Calculated properties

| Compound | Space group | Case | Functional | Remark | Principal ¹⁷⁷Hf hyperfine value (smallest in size) [MHz] | Principal ¹⁷⁷Hf hyperfine value (middle in size) [MHz] | Principal ¹⁷⁷Hf hyperfine value (largest in size) [MHz] |
|---|---|---|---|---|---|---|---|
| ordered Hf₀.₅Zr₀.₅O₂ | Pc | Pt incorporated on the Hf sublattice, polar orthorhombic phase, Hf and Zr in alternate (001) planes, charge -1, spin 1/2, about C1 symmetry, nucleus: Hf with 7 O at 2.06 to 2.25 Å, 3.57 Å from the atom with the most spin | HSE06 | hardly checked against measurements for such a metal; the isotropic part lacks core polarization | -1.04 | -1.92 | -2.05 |
| monoclinic HfO₂ | - | F–In defect pair (F_O–In_Hf), charge -1, spin 1/2, on the O site with 3 Hf at a mean 2.08 Å, about C1 symmetry, nucleus: Hf with 7 O at 2.06 to 2.24 Å, 4.01 Å from the atom with the most spin | HSE06 | this charge is never the stable one; the isotropic part lacks core polarization | 7.11 | 7.64 | 9.55 |
| wurtzite AlN | P63mc | Hf on Al's site next to Ti on Al's site, charge -1, spin 3/2, about C1 symmetry, nucleus: Hf with 4 N at 2.02 to 2.15 Å, part of the defect, 2.75 Å from the atom with the most spin | HSE06 | hardly checked against measurements for such a metal; the ground state is unsure; the orbital term is left out, and may be large; the isotropic part lacks core polarization | 44.1 | 44.7 | 72.7 |
| hexagonal La₂O₃ | P3̄m1 | Hf–vacancy defect pair (Hf_La–Vac_La), charge -1, spin 1/2, about C1 symmetry, nucleus: Hf with 6 O at 2.07 to 2.15 Å, part of the defect, 3.37 Å from the atom with the most spin | HSE06 | this charge is never the stable one; not fully relaxed; the isotropic part lacks core polarization | -11.4 | -13.2 | -14.5 |
| alpha-quartz SiO₂ | - | Hf–Sn defect pair (Hf_Si–Sn_Si), charge -1, spin 1/2, about C1 symmetry, nucleus: Hf with 4 O at 1.87 to 1.94 Å, part of the defect, 3.49 Å from the atom with the most spin | HSE06 | a lower, rearranged state exists; the isotropic part lacks core polarization | 6.82 | 6.93 | 7.55 |
| zircon-type HfSiO₄ | - | Si–vacancy defect pair (Si_Hf–Vac_Hf), charge -1, spin 1/2, about C1 symmetry, nucleus: Hf with 8 O at 2.08 to 2.30 Å, 4.24 Å from the atom with the most spin | HSE06 | the isotropic part lacks core polarization | -1.09 | -1.45 | -1.54 |